DFT results

Compound	Space group	Method	Atomic volume [Å³ per atom]
ZnRh3C	Pm-3m	DFT (r2SCAN)	13
Al2FeZr3Hf3	P-62m	DFT (r2SCAN)	20
AgPd2V	P4/mmm	DFT (r2SCAN)	15
Y166	P6/mmm	DFT (r2SCAN)	20